Mo-site Ir at the energy barrier top for 1/2[1-11] shear on (110) in Mo [#229] was studied in PBEsol on r2SCAN geometries (remark: not checked against measurements), where its segregation energy at the site closest to the fault plane (negative = bound) equals -0.766 eV.

Within r2SCAN, an interstitial O2 molecule in amorphous InGaZnO4 of low density (5.24 g/cm³) (charge -1, as a superoxide ion, with O bonded to Ga at 2.19 Å, and O bonded to In at 2.53 Å) (remark: a learned potential made the glass) is found to have a r(O–O) of 1.327 angstrom, a highest harmonic vibrational frequency of the defect atoms (host fixed) of 1169 1/cm and a mean Bader atomic charge Q_B of the specified O atoms of -0.43 e.

the aqueous cleavage of the Nb-N bond of NbO(OH)2-NHNbO(OH)2 (a cluster model of the oxidised surface of a nitride of Nb) by water (3 further explicit waters, in pure water, hydrolysis) was studied in LC-ωPBE-D3(BJ)/SMD//B3LYP-D4 (remark: this method missed its lab check; the change with temperature is unreliable; the metal has fewer neighbors than in many solids, so may react far more easily than its film; the metal may hold too few waters; ωB97M-V's barriers on metals are below measured ones; forms with a further bridge, which can be much lower, were left out), where its log10 of the Eyring rate constant per bond (s⁻¹) in pure water at 80 °C equals 8.0 and its log10 of the Eyring rate constant per bond (s⁻¹) in pure water at 160 °C equals 9.1.

Within HSE06-D3//r2SCAN+rVV10, Mo(NMe2)4 adsorbed on amorphous SiO2 with 4.1 F per nm² (associative (non-dissociative) adsorption at 0.69 nm⁻²) (remark: not checked against measurements; one small patch, and a learned potential made the glass; the surface is metastable, as it has a lower form; at best metastable, as a reacted form is lower in r2SCAN+rVV10) is found to have an E_slab+ads − E_slab − E_ads,free of -0.79 eV.

the gas-phase reaction AlBr2Cl → AlBrCl + Br was studied in RPBE//PBE0-D3(BJ) (remark: not checked against measurements), where its reaction enthalpy at 298 K equals 366.7 kJ/mol.

Si-Si scission by H2F3⁻(aq) (Si model cluster: Si(SiH3)F2-SiH3) (explicit solvation by 3 further H2O, 1 mol dm⁻³ etchant, by an associative mechanism) was studied in r2SCAN-D4/SMD//B3LYP-D4 (remark: this method missed its lab check; no saddle was found, so a constrained structure stands in for it), where its ΔG_TS1 referenced to the separate reactants (Si–F bond making and H transfer, T = 25 °C) equals 27.5 kJ/mol and its Gibbs free energy of TS2 (Si–Si bond cleavage) relative to the separated reactants at 25 °C equals 58.7 kJ/mol.

the reaction [Ru(H2O)6]²⁺ + C2O4²⁻ ⇌ [Ru(C2O4)(H2O)4] + 2 H2O in aqueous solution (ligand, in any protonation state: oxalate) was studied in ωB97M-V/SMD//B3LYP-D4 with 12 explicit outer waters (remark: this method missed its lab check; the method's mean absolute error on like measurements is 1.8 log units; a structure keeps a stray imaginary mode), where its log10 of the stability constant at 25 °C equals 6.6 and its Δ_rG° at 25 °C equals -37.4 kJ/mol.

Within rev-vdW-DF2//r2SCAN+rVV10, the reaction O(surface) + 2 HBr(g) → 2 Br(surface) + H2O(g) on rearranged, initially bare m-HfO2(001) slab with O replaced at an areal density of 0.9 nm⁻² by 2 Br per O (simulation cell with a 1.05 nm² cross-section parallel to the surface) (remark: not checked against measurements) is found to have a cumulative average reaction energy up to this coverage, starting from zero of -2.74 eV.

Pca2₁ Hf0.5Zr0.5O2 with 3.12% Gd on cation sites and 1.56% F on anion sites (no applied stress, one SQS realization with cell contents Zr16Hf15GdO63F) was studied in HSE06 on r2SCAN+rVV10 geometries (remark: not checked against measurements; 4f levels left out), where its computed electronic band gap (counting any defect levels) equals 5.7 eV.

Within r2SCAN+rVV10, a 5-atom Al cluster on graphene (unreacted with the surface) (remark: this method missed its lab check; a larger cell may hold a lower, longer shape) is found to have an energy of the heaped or upright form less the flat-lying form of 0.14 eV.

The reaction Si-CH3 + H2 → Si-H + CH4 of one molecule with one Si-CH3 bond in hydrogenated amorphous silicon carbide (SiC:H) with 42% H (modelled as Si40C44H60) (at one 1.88 Å bond picked as typical, with the attacked Si bonded to 4 C, and the leaving C to 3 H and 1 Si at angles of 106°, 108° and 120° to the bond) was studied in rev-vdW-DF2 on r2SCAN+rVV10 geometries (remark: not checked against measurements; the glass is a bond-switching model), where its ΔE(free molecule + empty glass → pre-reaction complex) equals 0.16 eV.

Within PBEsol on HSE06 geometries, Ge on Si's site next to a vacancy of Si in diamond cubic Si [Fd-3m] (charge -1, spin 3/2, about C3v symmetry, nucleus: Si with 3 Si at 2.35 to 2.37 Å and 1 Ge at 2.44 Å, 4.37 Å from the atom with the most spin, mean of 3 alike) (remark: the ground state is unsure) is found to have a Voronoi atomic spin population ρ of 0.066 electrons.

Within transition-state theory on optB88-vdW//r2SCAN+rVV10, the reaction RuCpEt(CO)2 → Ru(C5H5)Et(CO)* + CO* (RuCpEt(CO)2 = dicarbonyl(cyclopentadienyl)(ethyl)ruthenium) at a full inhibitor layer of acetic acid (bound by AcOH → C2H3O2* + ½ H2; 7.6 per nm²) on Ru(0001) (clean surface) (cell footprint 1.57 nm², gas pressure set to 10 Pa) (remark: not checked against measurements; a surface atom is drawn up, over an unknown barrier; from a constrained structure, not a true saddle; the final products' energy is unknown; the top may be a constrained point on the way into the layer; with estimated vibrations) is found to have a log10 of the net turnover frequency in s⁻¹ at 150 °C, neglecting competing reactions of -53.5, a log10 of the net turnover frequency in s⁻¹ at 250 °C, neglecting competing reactions of -43.9 and a log10 of the net turnover frequency in s⁻¹ at 350 °C, neglecting competing reactions of -37.3.

Within r2SCAN+rVV10, the polar Pca2₁ phase of ZrO2 with 6.25 cat.% Ce (ε_biax = 0%, (111) film, one Zr30Ce2O64 SQS, monodomain, axes: 1 long, 3 along P (P = 0 in fluorite)) (remark: not checked against measurements) is found to have an elastic tensor component C44 of 85 GPa, an elastic tensor component C55 of 84 GPa and an elastic tensor component C66 of 119 GPa.

Within transition-state theory with Eckart tunneling on ωB97M-V//ωB97X-D3(BJ), the bimolecular oxidative-addition reaction between Co(CO)2(NO)(g) and CH4(g) producing CoH(CH3)(CO)2(NO)(g) (remark: this method missed its lab check on rates; spin-contaminated; may be far slower at low pressure) is found to have a base-10 logarithm of the high-pressure-limit probability of reaction per collision at 100 °C of -22.6, a base-10 logarithm of the high-pressure-limit probability of reaction per collision at 200 °C of -18.7, a base-10 logarithm of the high-pressure-limit probability of reaction per collision at 300 °C of -16.1 and a base-10 logarithm of the high-pressure-limit probability of reaction per collision at 400 °C of -14.3.

Copper in an interstitial position (Cu_i) in α-Al2O3 [#167] (charge +2, spin 1/2, about Ci symmetry, nucleus: Al with 6 O at 1.81 to 1.99 Å and 1 Cu at 2.25 Å, 2.25 Å from the atom with the most spin, mean of 2 alike) was studied in PBEsol on HSE06 geometries (remark: the isotropic part lacks core polarization), where its isotropic component of the aluminum-27 hyperfine interaction equals -5.53 MHz and its axial hyperfine coupling constant b of ²⁷Al with A∥ = a + 2b equals 0.77 MHz.

the gas-phase dissociative electron attachment e⁻ + GaH2(NHMe) → GaH2⁻ + NHMe was studied in r2SCAN-D4//ωB97X-D3(BJ) (remark: not checked against measurements), where its thermochemical threshold at 0 K equals 2.37 eV.

the P21/c monoclinic phase of Hf0.5Zr0.5O2 with Er dopants at 6.25% of cation sites and charge-neutralizing O vacancies at 1.56% of sites (ε_xx = ε_yy = 0% referred to the polar phase's (001) plane, this phase's own lowest-energy orientation, one SQS realization, Hf15Zr15Er2O63) was studied in LDA (remark: not checked against measurements), where its ⟨ε^S⟩, static relative permittivity equals 17.9, its static relative permittivity perpendicular to the film plane, strain held fixed, long axis along the normal and twofold axis lying in the plane equals 15.3, its average high-frequency dielectric constant ε_∞ equals 5.07, its lowest principal clamped static permittivity ε^S equals 15.0, its intermediate principal static dielectric constant (strain-clamped) equals 19.0 and its largest principal static dielectric constant at fixed strain equals 19.8.

loss of one H atom from adsorbed CH3NCH to the surface, forming CH2NCH* and H*, on Si-terminated TaSi2(10-12) was studied in r2SCAN+rVV10//rev-vdW-DF2 (remark: not checked against measurements; the surface itself rearranges), where its reaction energy relative to isolated adsorbed species, without coadsorbate interactions equals -0.08 eV.

Within r2SCAN on HSE06 geometries, a complex of a fluorine atom occupying an oxygen lattice site and fluorine in an interstitial position (F_O–F_i) in bixbyite In2O3 [#206] (charge +1, spin 1/2, about C1 symmetry, nucleus: F with 3 In at 2.16 to 2.31 Å, 1 O at 2.39 Å and 1 F at 2.41 Å, part of the defect, 2.39 Å from the atom with the most spin) is found to have a Voronoi atomic spin population ρ of 0.032 electrons.

The initial uptake of MoO2Cl2 after the inhibitor acetylacetone (enol) (100 Pa; a layer with a one-molecule gap in each cell wherever it stays) on bare C54-TiSi2(001) surface relative to amorphous HfO2 (OH density 6.7 nm⁻²) (at 10 Pa precursor) was studied in transition-state theory on optB88-vdW//r2SCAN+rVV10 (no better than guessing on published processes) (remark: r2SCAN+rVV10 missed its lab check on sticking probabilities; first steps on ideal surfaces, not a film's selectivity; one patch of a glass that a learned potential made; the slab has a lower form; this approach missed its lab check on selectivity; uptake on HfO2 is rough; uptake on TiSi2(001) may be too high), where its lg of the uptake rate on TiSi2(001) relative to that on HfO2, at 250 °C equals 0.0.

Within r2SCAN+rVV10, the reaction SiCl4(g) → SiCl3* + Cl* (dissociative adsorption; SiCl3 goes to the Ge atom and Cl to the Si atom) at the two atoms of one dimer (bare Si and bare Ge) on otherwise hydrogen-covered silicon (001)-(2×1) surface (cell cross-section 2.36 nm² parallel to the surface) (remark: not checked against measurements) is found to have a binding energy before reaction (negative if bound) of -0.40 eV and a reaction energy ΔE, separated reactants → product of -2.36 eV.

Within ωB97M-V//PBE0-D3(BJ), the gas-phase reaction SnMe3(NHMe) → SnMe3 + NHMe (remark: not checked against measurements) is found to have a BDE at 298 K of 289.0 kJ/mol, a Gibbs free energy change of the reaction at 298 K and 1 bar of 240 kJ/mol, a Gibbs free energy change of the reaction at 500 K and 1 bar of 206 kJ/mol and a Gibbs free energy change of the reaction at 700 K and 1 bar of 172 kJ/mol.

Within ωB97M-V/SMD//B3LYP-D4, the first intermediate (IM1) of the aqueous In(OH)2(H2O)-AsH2 + HBr reaction (In–As cleavage, InAs cluster model) (3 further explicit waters, etchant at 1 mol/L, its parts already together, a path on which the metal first binds the new group; at this point: with the bond whole and a new group other than water on the metal) is found to have a Wiberg bond order (WBO) of the indium–arsenic bond to the leaving group of 0.96, an intrinsic atomic orbital partial charge on the central indium atom of 1.12 e, a q_IAO(leaving As) of -0.13 e and an In–Br Wiberg index for the newly created bond of 0.73.